Simulation summary

orthorhombic Al1 Ga1 Se3 in Imma
functional: PET-OMat-S (machine-learned potential)
remark: without LO-TO splitting
highest phonon wavenumber at q = 0 (without LO–TO splitting): 345 cm⁻¹